{"compound": "α-cristobalite SiO2(101) with a single-silanol density of 4.9 nm⁻²", "system": "band of the bend of OH bonded to Hf and Si (one mode per cell) at the reacting site after the step O-HfCl3* + tBuOH → O-HfCl2(OtBu)* + HCl (earlier: HfCl4 binds at O-H and loses Cl as HCl), computational cell 1.6 nm² in area", "method": "DFT (PBEsol)", "remark": "not checked against measurements; the product may have lower forms", "IIR per cell (E ⊥ surface) [km/mol]": 260}
{"compound": "monoclinic HfO2", "space_group": "No. 14", "system": "hafnium-site palladium, charge -3, spin 1/2, about C1 symmetry, nucleus: O with 3 Hf at 2.05 to 2.17 Å and 1 Pd at 2.12 Å, 2.12 Å from the atom with the most spin", "method": "r2SCAN on HSE06 geometries", "eQV_zz/h at the ¹⁷O nucleus [MHz]": -0.94, "net spin within the atom's Voronoi cell [electrons]": 0.039}
{"compound": "4-layer stack of GaS in AbbA CaaC BccB CbbC stacking", "system": "registry given bottom first, anions in caps", "method": "DFT-LDA", "remark": "not checked against measurements", "avg. ESP at layer 2 atoms minus avg. ESP at layer 1 atoms (bottom-up numbering) [mV]": 29.3, "avg. ESP at layer 3 atoms minus avg. ESP at layer 2 atoms (bottom-up numbering) [mV]": 24.0, "avg. ESP at layer 4 atoms minus avg. ESP at layer 3 atoms (bottom-up numbering) [mV]": -6.2}
{"compound": "single adatom of Ir at a step of type A (square microfacet) on Ag(111)", "method": "transition-state theory on r2SCAN+rVV10", "remark": "this method missed its lab check on barriers; the adatom is metastable, as it's lower once it enters or rearranges the surface; the prefactor is assumed, and may be tenfold off; only a scale, as the barrier is under 3 kT", "step-edge exchange rate per path for adatom descent at 25 °C [s⁻¹]": 3.5e+11, "step-edge exchange rate per path for adatom descent at 100 °C [s⁻¹]": 4.6e+11, "step-edge exchange rate per path for adatom descent at 250 °C [s⁻¹]": 6.3e+11, "step-edge exchange rate per path for adatom descent at 400 °C [s⁻¹]": 7.5e+11}